{"compound": "TiNi6Cd", "space_group": "P4/mmm", "method": "PBEsol", "elastic constant C13 [GPa]": 156.2, "elastic constant C33 [GPa]": 263.5, "elastic constant C44 [GPa]": 112.2, "max. atomic spin moment m_s [μ_B]": 0.248, "Poisson's ratio (Hill)": 0.311, "polycrystalline longitudinal sound velocity [km s⁻¹]": 5.804}